Simulation summary

[optB88-vdW//rev-vdW-DF2] reaction Ru(acac)* + H* → Ru* + Hacac* on Ru(10-11), Hacac: acetylacetone (enol), acac: acetylacetonate (remark: the same calculation in rev-vdW-DF2 missed its lab check; close to its periodic image, so may depend on the cell's size; the saddle is only one stage's, and another may be higher; DFT didn't follow the whole path): barrier height from the separately adsorbed reactants = 1.62 eV
[RPBE//rev-vdW-DF2] the reaction BF* + H* → HF* + B* on Mo(111) (remark: only an estimate, as no saddle converged): barrier height from the separately adsorbed reactants = 1.47 eV
[rev-vdW-DF2] *RhCl3 + *B → *RhCl2 + *BCl on Rh(111) (remark: this method missed its lab check): barrier height from the separately adsorbed reactants = 0.43 eV
[rev-vdW-DF2] the reaction IrCp(CO)2* + H* → Ir(CO)2* + CpH* on Ir(111) (remark: this method missed its lab check; the saddle is only one stage's, and another may be higher; a lower path, on which other bonds change too, may exist; DFT didn't follow the whole path): barrier height from the separately adsorbed reactants = 1.23 eV